Calculated properties

We ran r²SCAN on Ti5C4N (R-3m) and found that its field gradient Vzz (N) is -0.58 ×10²¹ V/m², its field gradient's asymmetry (N) is 0.00, its quadrupole coupling size (N) is 0.286 MHz and its highest NQR line (N) is 0.215 MHz.
We ran r²SCAN on CoCrV<sub>6</sub> (#200) and found that its quadrupole coupling size (Cr) is 0.538 MHz, its highest NQR line (Cr) is 0.270 MHz, its field gradient Vzz (Co) is -0.06 ×10²¹ V/m², its field gradient's asymmetry (Co) is 0.88, its quadrupole coupling size (Co) is 0.659 MHz and its highest NQR line (Co) is 0.130 MHz.
We ran r2SCAN+rVV10 on C<sub>4</sub>H<sub>2</sub>N<sub>4</sub>S<sub>4</sub> (#15) and found that its hole mass (along c) is 7.2 m_e, its hole mass (normal to the bc plane) is 8.7 m_e and its hole mass (along b) is 11 m_e.
We ran r²SCAN on Mo2Ir3B5 (Imm2) and found that its electrons per atom (filled shells, Mo 4d) is 5.1, its band centre from the Fermi level (filled shells, Mo 4d) is -3.75 eV, its electrons per atom (filled shells, Ir 5d) is 7.8, its band centre from the Fermi level (filled shells, Ir 5d) is -4.03 eV, its electrons per atom (filled shells, B 2p) is 2.4 and its band centre from the Fermi level (filled shells, B 2p) is -5.20 eV.
When BaGeO<sub>3</sub> (#189) is calculated with r²SCAN, the mean Bader charge (Ba) is 1.63 e, the mean Bader charge (Ge) is 2.42 e and the mean Bader charge (O) is -1.35 e.
When FeBaLiF<sub>6</sub> (#149) is calculated with r2SCAN+U shifted to the HSE06 gap, the onset of direct absorption at 1 per μm is 6.37 eV, the theoretical onset above band gap is 1.05 eV, the onset of direct absorption at 10 per μm is 6.62 eV, the direct absorption at 589 nm is 0.00 per μm and the efficiency of an ideal solar cell 0.5 μm thick by direct absorption is 0.0 %.
We ran r²SCAN on Pd<sub>2</sub>Zr<sub>2</sub>Hf (#127) and found that its electrons per atom (filled shells, Hf 5d) is 2.9, its band centre from the Fermi level (filled shells, Hf 5d) is -1.59 eV, its electrons per atom (filled shells, Zr 4d) is 3.0, its band centre from the Fermi level (filled shells, Zr 4d) is -2.13 eV, its electrons per atom (filled shells, Pd 4d) is 9.1 and its band centre from the Fermi level (filled shells, Pd 4d) is -3.99 eV.
When AgZn4Ga3 (C2/m) is calculated with r²SCAN, the electrons per atom (filled shells, Ga 4p) is 2.7 and the band centre from the Fermi level (filled shells, Ga 4p) is -3.96 eV.